DFT results

orthorhombic titanium(IV) oxide (TiO2) (No. 62), (0 0 1) surface plane, thickness t = 9.0 Å
functional: PBEsol+U
remark: doubtful: it includes the strain energy of another functional's geometry
surface energy: 0.84 J/m²
measured: TiO2 (rutile, P42/mnm): mean surface energy = 2.2 J/m² (surface enthalpy)

PbFCl-type lanthanum oxide chloride, (1 0 0) surface plane, thickness t = 4.1 Å
functional: r2SCAN
surface energy: 0.54 J/m²

Te5Se (C2), (100) surface, 11.7 Å film
functional: PBE
surface energy: 0.36 J/m²

rhombohedral SrHfCO (No. 160), (11-20) surface plane, thickness t = 3.4 Å
functional: PBE
surface energy: 1.03 J/m²

rhombohedral Zr4CN3 (No. 166), (11-20) surface plane, thickness t = 6.5 Å
functional: PET-OMAD-S (machine-learned potential)
surface energy: 3.01 J/m²

monoclinic Mn2AlAs (No. 4), (1 0 0) surface plane, thickness t = 4.7 Å
functional: CHGNet 0.3.0 (machine-learned potential)
surface energy: 0.91 J/m²

LiTaO3 (Cmcm), (010) surface, 3.8 Å film
functional: PW91
remark: doubtful: it includes the strain energy of another functional's geometry
surface energy: 3.10 J/m²

defect stannite ZnIn2Se4 (I-42m), (101) surface, 5.1 Å film
functional: PBEsol
surface energy: 0.35 J/m²

cubic IrInBi (No. 216), (1 1 0) surface plane, thickness t = 6.8 Å
functional: PW91
remark: doubtful: it includes the strain energy of another functional's geometry
surface energy: 0.71 J/m²

monoclinic Cu5Al (No. 12), (1 0 0) surface plane, thickness t = 19.0 Å
functional: EAM (force field)
surface energy: 1.30 J/m²

orthorhombic PtPdSi2 (No. 31), (1 0 0) surface plane, thickness t = 3.6 Å
functional: PET-OMat-S (machine-learned potential)
surface energy: 1.09 J/m²

tetragonal Fe3Co2 (No. 139), (0 0 1) surface plane, thickness t = 14.1 Å
functional: PET-OMat-S (machine-learned potential)
surface energy: 2.69 J/m²

marcasite-type ruthenium diantimonide, (0 1 0) surface plane, thickness t = 6.7 Å
functional: r2SCAN
remark: doubtful: it includes the strain energy of another functional's geometry
surface energy: 1.14 J/m²

orthorhombic Ge2SiC (No. 31), (1 0 0) surface plane, thickness t = 9.3 Å
functional: r²SCAN+SOC
remark: doubtful: it includes the strain energy of another functional's geometry
surface energy: 1.38 J/m²

rhombohedral ordered Hg0.8Zn0.2Te (No. 160), (11-20) surface plane, thickness t = 6.8 Å
functional: PBEsol
surface energy: 0.20 J/m²

cubic MgLuLi2 (No. 225), (1 1 0) surface plane, thickness t = 10.0 Å
functional: MACE-MPA-0 (machine-learned potential)
surface energy: 0.72 J/m²

B2 cobalt monosilicide, (1 1 0) surface plane, thickness t = 7.8 Å
functional: PBEsol
surface energy: 1.15 J/m²

trigonal EuCd2As2 (No. 164), (0001) surface plane, thickness t = 14.2 Å
functional: r2SCAN
remark: doubtful: it includes the strain energy of another functional's geometry
surface energy: 0.52 J/m²

vaesite (nickel disulphide), (0 0 1) surface plane, thickness t = 5.5 Å
functional: PBEsol
surface energy: 0.36 J/m²

monoclinic In2Ga2PAs3 (No. 8), (0 1 0) surface plane, thickness t = 10.3 Å
functional: PW91
remark: doubtful: it includes the strain energy of another functional's geometry
surface energy: 0.47 J/m²

Mg2AsCl (R3m), (11-20) surface, 8.7 Å film
functional: RPBE
remark: doubtful: it includes the strain energy of another functional's geometry
surface energy: 0.27 J/m²

Pt2CuAl6 (P-3m1), (10-10) surface, 14.3 Å film
functional: PET-MAD-S 1.6 (machine-learned potential)
surface energy: 1.68 J/m²

Mo2C (Pbcn), (010) surface, 12.0 Å film
functional: PBE
remark: doubtful: it includes the strain energy of another functional's geometry
surface energy: 3.13 J/m²

MgCd4SSe4 (Imm2), (100) surface, 6.4 Å film
functional: PBEsol
surface energy: 0.42 J/m²

orthorhombic GaAl2As3 (No. 44), (0 1 0) surface plane, thickness t = 12.1 Å
functional: PBE+D4
surface energy: 1.01 J/m²

rhombohedral ordered AlP0.5As0.5 (No. 160), (11-20) surface plane, thickness t = 9.9 Å
functional: PBEsol
remark: doubtful: it includes the strain energy of another functional's geometry
surface energy: 0.89 J/m²

chalcopyrite cadmium germanium diphosphide (No. 122), (1 1 0) surface plane, thickness t = 10.1 Å
functional: r2SCAN
remark: doubtful: it includes the strain energy of another functional's geometry
surface energy: 0.73 J/m²

rhombohedral VNbC2 (No. 166), (10-10) surface plane, thickness t = 3.5 Å
functional: PBE
surface energy: 2.58 J/m²

fcc nickel, (0 0 1) surface plane, thickness t = 19.3 Å
functional: PBE
surface energy: 2.22 J/m²
measured: Ni (Fm-3m): mean surface energy = 2.3 J/m²

PdAsSe (P213), (110) surface, 8.6 Å film
functional: r²SCAN+rVV10
remark: doubtful: it includes the strain energy of another functional's geometry
surface energy: 0.98 J/m²

cubic molybdenum (Mo) (No. 229), (0 0 1) surface plane, thickness t = 6.3 Å
functional: PET-MAD-S 1.6 (machine-learned potential)
surface energy: 3.36 J/m²
measured: Mo (Im-3m): mean surface energy = 1.96 J/m² (solid-vapor, at the melting point)

monoclinic LiSbS2 (No. 15), (0 0 1) surface plane, thickness t = 8.2 Å
functional: PET-OMat-S (machine-learned potential)
surface energy: 0.19 J/m²